DFT results

crystal, symmetry, case, theory, γ_surf [J m-2]
GaScN2, R3m, "(11-20) surface, 5.0 Å film", MACE-MPA-0 (machine-learned potential), 1.28